crystal; space group; system; method; remark; result
VSe2; P-3m1, #164; substitutional As impurity at the Se site, substituted fraction x = 1/18; PBE+D3(BJ); doubtful; net spin moment of the cell 3.675 μB
Hf2Zr2S3Se5; P3m1, #156; substitutional Cl impurity at the Se site (site 5 of 5), 6.67% Cl substitution; PBE+D3(BJ); doubtful: the moment doesn't fit the electron count, so bands are partly filled on this k-mesh; "net spin moment of the cell 0.536 μB; largest spin moment on one atom 0.097 μB"
LiCaN; Pnma, #62; neutral Ca-on-Li antisite, 24-site supercell; PBEsol; -; "net spin moment of the cell 0.926 μB; largest spin moment on one atom 0.029 μB"
beta-Li3PO4; -; substitutional Mn impurity at the Li site (site 1 of 2), 16.7% Mn substitution; PBEsol; -; net spin moment of the cell 4 μB
TiPb2S6; P-3m1, #164; substitutional Ga impurity at the Pb site, substituted fraction x = 1/8; LDA; doubtful; "net spin moment of the cell 0.000 μB; largest spin moment on one atom 0.000 μB"
HfZrTi2Se8; Pm, #6; neutral Se-site vacancy (site 4 of 8), 24-site supercell; PBE; doubtful; "net spin moment of the cell 1.923 μB; largest spin moment on one atom 0.451 μB"
In5P2As3; Cm, #8; neutral In-site vacancy (site 5 of 5), 30-site supercell; PBEsol; doubtful; net spin moment of the cell 1 μB
MnSiN2; Pna21; Ga substituting for Si, 1 in 8; PBE; doubtful; "net spin moment of the cell 0.051 μB; largest spin moment on one atom 3.932 μB"
W4SSe7; P3m1; In substituting for W (site 1 of 4), 1 in 12; HSE06; doubtful; "net spin moment of the cell 0.007 μB; largest spin moment on one atom 0.020 μB"
orthorhombic tridymite (SiO2); C2221, #20; substitutional Al impurity at the Si site, substituted fraction x = 1/12; PBE+D4; -; "net spin moment of the cell 1 μB; largest spin moment on one atom 0.185 μB"
Mg3ZnS3O; Amm2, #38; neutral Zn-site vacancy, 32-site supercell; r2SCAN; -; "net spin moment of the cell 1.93 μB; largest spin moment on one atom 0.361 μB"
MgSeO; R3, #146; substitutional N impurity at the O site (site 2 of 2), substituted fraction x = 1/8; LDA; doubtful; "net spin moment of the cell 0.000 μB; largest spin moment on one atom 0.000 μB"
HgCdS2; Cm; neutral Hg vacancy (site 2 of 3), 36-atom cell; r2SCAN; doubtful: the moment doesn't fit the electron count, so bands are partly filled on this k-mesh; "net spin moment of the cell 1 μB; largest spin moment on one atom 0.126 μB"
2H-WSe2; P63/mmc; As substituting for Se, under +4.5% of biaxial strain in the (0001) plane, 1 in 16; PBE+D3(BJ); doubtful; "net spin moment of the cell 0.094 μB; largest spin moment on one atom 0.012 μB"
LiCl; Immm, #71; neutral Cl-site vacancy, biaxial ε_∥ = +1.5% on (110), 54 atoms/cell; WC; -; "net spin moment of the cell 1 μB; largest spin moment on one atom 0.139 μB"
ZrSiO4; Imm2, #44; substitutional Sb impurity at the Zr site, doped with 12.5% antimony, biaxially strained by -1.5% in the ordered crystal's own (110) plane; PBEsol; -; "net spin moment of the cell 1 μB; largest spin moment on one atom 0.190 μB"
BSb; F-43m; Si substituting for B, 1 in 16; r²SCAN+D3(BJ)-ATM; doubtful; "net spin moment of the cell 0.333 μB; largest spin moment on one atom 0.017 μB"
AuCrV2O7; C2, #5; neutral native Cr interstitial, 33-site supercell; LDA; -; "net spin moment of the cell 15 μB; largest spin moment on one atom 2.890 μB"
Al4PAs3; R3m, #160; substitutional O impurity at the P site, substituted fraction x = 1/4; PBEsol; doubtful: the moment doesn't fit the electron count, so bands are partly filled on this k-mesh; "net spin moment of the cell 0.555 μB; largest spin moment on one atom 0.026 μB"
Ba2ZrTiO6; Fm-3m, #225; neutral O-site vacancy (site 2 of 3), 30-site supercell; r2SCAN; doubtful: the moment doesn't fit the electron count, so bands are partly filled on this k-mesh; "net spin moment of the cell 0.972 μB; largest spin moment on one atom 0.101 μB"
Sn3SiO8; R-3, #148; substitutional Bi impurity at the Sn site, substituted fraction x = 1/6; LAK; -; "net spin moment of the cell 0.968 μB; largest spin moment on one atom 0.141 μB"
HAl5O8; P63mc, #186; substitutional Zn impurity at the Al site (site 2 of 3), substituted fraction x = 1/10; AM05; -; "net spin moment of the cell 1 μB; largest spin moment on one atom 0.223 μB"
sphalerite (ZnS); -; substitutional N impurity at the S site, 25% N substitution; PBE+D4; doubtful; "net spin moment of the cell 0.287 μB; largest spin moment on one atom 0.070 μB"
LiIO3; P3, #143; substitutional Sn impurity at the I site, substituted fraction x = 1/6; SCAN; -; "net spin moment of the cell 1 μB; largest spin moment on one atom 0.184 μB"